Formula	Case	Functional	Remark	Bond length O-Zn [Å]	Bond length O-Si (to the adsorbate) [Å]	Shortest hydrogen-bond length from H to its acceptor (accepted from O) [Å]
hydroxylated wurtzite ZnO(10$\bar{1}$0) slab with surface densities of 3.0 terminal OH, 3.0 bridging OH and 3.0 H$_{2}$O per nm²	surface O atom (bonded to Zn, and to Si of the adsorbate; accepting 2 H bonds from O; 0.1 Å above the adsorbate-free surface's top heavy atom) beside the adsorbed product of the step O-H* + Si2Cl6 → O-Si(SiCl3)Cl2* + HCl (SiCl3 = trichlorosilyl), coverage = 0.75/nm2	r2SCAN+rVV10	the product may have lower forms	1.94	1.59	2.05